[transition-state theory on r2SCAN+rVV10 (no better than guessing on published processes)] bare W(110) versus amorphous SiO2 with 4.1 OH per nm², initial uptake of (cyclopentadienyl)tris(dimethylamido)hafnium after the inhibitor 2,2,6,6-tetramethyl-3,5-heptanedione (enol) (100 Pa; a layer with a one-molecule gap in each cell wherever it stays), precursor at 10 Pa (remark: this method missed its lab check on sticking probabilities; first steps on ideal surfaces, not a film's selectivity; one patch of a glass that a learned potential made; the slab has a lower form; this approach missed its lab check on selectivity; uptake on SiO2 is rough; uptake on W(110) may be too high): log10 of the uptake rate ratio of W(110) to SiO2 at 150 °C = 0.0, log10 of the uptake rate ratio of W(110) to SiO2 at 250 °C = 0.6